* Cs₃NiCl₅ in No. 11: r²SCAN+U maximum magnetic moment on an individual atom 1.67 Bohr magnetons, μ_0M_s 0.00 T, energy of the lowest non-ferromagnetic order relative to the ferromagnetic state -5 meV per magnetic atom
* Tl₂CrVCl₆ in No. 5: r2SCAN maximum magnetic moment on an individual atom 3.35 Bohr magnetons, μ_0M_s 0.00 T, energy of the lowest non-ferromagnetic order relative to the ferromagnetic state -88 meV per magnetic atom
* Sr₂ReTcO₆ in No. 148: r2SCAN maximum magnetic moment on an individual atom 1.42 Bohr magnetons, μ_0M_s 0.00 T
* VF₂ (vanadium(II) fluoride) in No. 136: r2SCAN maximum magnetic moment on an individual atom 2.26 Bohr magnetons, μ_0M_s 0.00 T, energy of the lowest non-ferromagnetic order relative to the ferromagnetic state -7.8 meV per magnetic atom
* GdIn₃ in No. 221: r2SCAN maximum magnetic moment on an individual atom 7.22 Bohr magnetons, μ_0M_s 0.00 T, modulus of the electron spin polarization P(EF) 0.0 %
* Mn₂CrOsO₆ in No. 146: r²SCAN+U maximum magnetic moment on an individual atom 4.04 Bohr magnetons, μ_0M_s 0.43 T, energy of the lowest non-ferromagnetic order relative to the ferromagnetic state -9 meV per magnetic atom
* Fe₃Co₄NiGa₂ in No. 166: PBEsol maximum magnetic moment on an individual atom 2.73 Bohr magnetons, μ_0M_s 1.44 T, modulus of the electron spin polarization P(EF) 43 %, energy of the lowest non-ferromagnetic order relative to the ferromagnetic state 32 meV per magnetic atom
* MoBrF2 in Immm: r²SCAN+rVV10 maximum magnetic moment on an individual atom 1.25 Bohr magnetons, μ_0M_s 0.00 T, energy of the lowest non-ferromagnetic order relative to the ferromagnetic state -264 meV per magnetic atom